| formula | symmetry | system | functional | remark | result |
|---|---|---|---|---|---|
| Sn3SSeTe | I4mm | +1% biaxial strain in the (100) plane | CHGNet 0.3.0 (machine-learned potential) | - | strain energy Es 0.261 meV/atom; avg. in-plane stress (+ = tension) 0.135 GPa |
| Li3Co4NbO8 | C2/m | - | PBE+U | - | cell volume per atom 10 Å³ per atom |
| Cu4InBi | P-6m2 | - | SCAN | doubtful: it includes the strain energy of another functional's geometry | ΔHf 0.3 eV atom⁻¹ |
| MgVCrO4 | Imma | - | PET-OMat-S (machine-learned potential) | without LO-TO splitting | maximum zone-center phonon frequency (no LO-TO splitting) 644 cm^-1 |
| Ge2Si3C3Sn2 | P3m1 | biaxially strained by +1.5% in the (0001) plane | LDA | - | calculated energy gap 0.0 eV |
| ordered In0.4Ga0.4Al0.2Sb | Imm2 | biaxially strained by -3% in the (001) plane | GGA-PBE | doubtful | strain energy Es 13.22 meV/atom |
| In3ScO6 | R32 | - | GGA-PBE | - | electron effective mass m* 0.27 m_0 |
| CoAu3AgCd3 | P4mm | - | GGA-PBE | - | D(E) averaged from about 0.2 eV below to about 0.2 eV above EF 0.557 states/eV per atom; near-EF spin polarization -47.56 %; largest single-site spin moment (m_max) 1.506 Bohr magnetons |
| Li4TiO4 | Cmcm | +0.5% uniaxial strain along [001] | LDA | doubtful | harmonic mean of the directional hole effective masses 1.984 m_0 |
| MnFeCo3Pt3 | Pmmm | - | GGA-PBE | doubtful | cell volume per atom 13 Å³ per atom |
| Pr2MgSnO6 | P4/mmm | at 2.5 GPa | GGA-PBEsol | - | cell parameter a 3.927 Å; length of lattice vector c 7.907 Å; volumetric mass density 7.093 g/cc; mean nearest-neighbour distance 2.086 Å; minimum first-shell distance around Pr 2.593 Å; maximum first-shell bond length around praseodymium 2.994 Å |
| YAlO3 | I4/mcm | - | SevenNet-0+D3(BJ) (machine-learned potential) | - | energy per atom referenced to the R-3c structure 14.73 meV/atom |
| ordered ZnS0.5Se0.5 | P-4m2 | - | GGA-PBE | - | electron effective mass m* 0.13 m_0 |
| Ta2Nb3MoC6 | P3m1 | biaxially strained by -3% in the (11-20) plane | PW91 | - | D(E) averaged from about 0.4 eV below to about 0.4 eV above EF 0.363 states/eV per atom |
| PbSi3C3Sn | P3m1 | - | PET-MAD-S 1.6 (machine-learned potential) | doubtful: it includes the strain energy of another functional's geometry | ΔHf 0.2 eV atom⁻¹ |
| TiWTaC3 | C2/m | - | GGA-PBEsol | - | calculated energy gap 0.0 eV |
| orthorhombic MgSiN2 | - | uniaxially strained by +1% along [100] | PET-OMat-S (machine-learned potential) | - | strain energy Es 0.819 meV/atom; uniaxial stress σ (positive in tension) 2.465 GPa |
| NbWS2Se2 | - | ultrathin sheet, +3% equibiaxial in-plane strain | revPBE | - | D(E) averaged from about 0.2 eV below to about 0.2 eV above EF 0.482 states/eV per atom; strain energy Es 23.66 meV/atom; avg. in-plane σ2D (tension > 0) 3.687 N/m |
| B2 AlNi | Pm-3m | biaxially strained by +4.5% in the (111) plane | EAM (force field) | - | strain energy Es 45.86 meV/atom; avg. in-plane stress (+ = tension) 13.20 GPa |
| Sc2GeSnO7 | Cm | - | MACE-MPA-0 (machine-learned potential) | - | ΔHf -2.6 eV atom⁻¹ |
| Ta2Nb2WC5 | R-3m | biaxially strained by +2% in the (0001) plane | LDA | doubtful: the k-mesh, or the interpolation on it, may be too coarse | D(E) averaged from about 0.2 eV below to about 0.2 eV above EF 0.385 states/eV per atom |
| TaTiO4 | Cmmm | - | GGA-PBE | - | volumetric mass density 7.071 g/cc; mean nearest-neighbour distance 2.018 Å; cell parameter a 6.678 Å; b 6.815 Å; length of lattice vector c 3.022 Å; mean Ti-site bond distance (CN = 6) 2.024 Å |
| FeNiSbCl | P3m1 | - | GGA-PBEsol | - | D(E) averaged from about 0.2 eV below to about 0.2 eV above EF 0.649 states/eV per atom; mean carrier speed at the Fermi energy 1.795 10⁵ m/s; near-EF spin polarization -0.74 %; largest single-site spin moment (m_max) 2.524 Bohr magnetons |
| ordered Sn0.5Ge0.5O2 | P321 | - | MACE-MPA-0 (machine-learned potential) | - | cell volume per atom 21 Å³ per atom |